DFT results

crystal  symmetry  case  theory  remark  result
PdCuO2  R-3m  -  DFT (r2SCAN)  -  ρ 7.586 g/cm3; average distance from each atom to its closest neighbor 1.959 Å; unit-cell parameter a 2.926 Å; c-axis length 17.88 Å; mean distance d_avg of the 6 nearest atoms from the Cu site 1.977 Å
GaAuTi  F-43m, No. 216  constrained to the HfAuGa lattice  evGW@r2SCAN  -  computed direct band gap 1.495 eV
ZnNb₂Cl₆  C2/m, No. 12  -  r2SCAN+D3(BJ)+SOC  -  volume 20.6 A^3/atom
Cr₂Ti₃Si₂C₇  R3m, No. 160  -  DFT (PBEsol)  -  volume 11.4 A^3/atom
Cr₄NbHf  F-43m, No. 216  -  DFT (PBEsol)  -  B0 226 GPa
Ag₂CaGe  R-3m, No. 166  -  LDA+SOC  -  mean density of states in a window of roughly ±0.2 eV centred on EF 0.288 states/eV per atom; Fermi velocity averaged over the Fermi surface 7.018 10⁵ m/s
Ti5Ru  Cmmm  -  DFT (r2SCAN)  -  formation energy -0.28 eV atom⁻¹
Zn₄AgAu₃  R-3m, No. 166  -  MS-B86bl  doubtful: it includes the strain energy of another functional's geometry  formation energy -0.21 eV atom⁻¹
AlCa₃O  Pm-3m, No. 221  uniaxially strained by +1% along [110]  DFT (PBEsol)  -  mean density of states in a window of roughly ±0.2 eV centred on EF 0.709 states/eV per atom
CaLaNi2Si4  Amm2  at 6 GPa  OFR2  -  volume 16.3 A^3/atom
ordered Ge₀.₅Si₀.₅C  P-4m2, No. 115  pressurized to 4 GPa  GFN1-xTB (tight binding)  -  computed bandgap 2.22 eV
LuSr₂PO₆  Fm-3m, No. 225  -  AM05  -  average electron effective mass 0.57 m₀